Calculated properties

crystal	symmetry	method	result
ordered MgTe₀.₂₅Se₀.₅S₀.₂₅	Pmn2₁	r²SCAN	bulk modulus B 48 GPa
NiV₂O₆	P1̄	Meep, on r²SCAN with the gap of HSE06	WGP extinction ratio at 248 nm 30.4 dB; WGP transmission T (λ = 248 nm) 45 %